Computed values

Compound, Case, Functional, Remark, Total electron impact ionisation cross-section at 10 eV [Å²], Total electron impact ionisation cross-section at 12 eV [Å²], Total electron impact ionisation cross-section at 15 eV [Å²], Total electron impact ionisation cross-section at 20 eV [Å²], Total electron impact ionisation cross-section at 30 eV [Å²], Total electron impact ionisation cross-section at 50 eV [Å²]
gaseous RhMe(CO)3, name: tricarbonyl(methyl)rhodium, binary-encounter-Bethe (BEB) theory on Hartree-Fock orbitals with an ωB97M-V threshold, not checked against measurements; Hartree-Fock's electronic state may differ from DFT's, 0.259, 0.791, 2.07, 4.63, 9.53, 14.1
gaseous NiH(dmap), name: (1-dimethylamino-2-propoxo)hydridonickel, binary-encounter-Bethe (BEB) theory on Hartree-Fock orbitals with an ωB97M-V threshold, not checked against measurements; its ionization threshold is unsure; Hartree-Fock's electronic state may differ from DFT's, 0.144, 0.616, 1.96, 5.43, 11.1, 16.6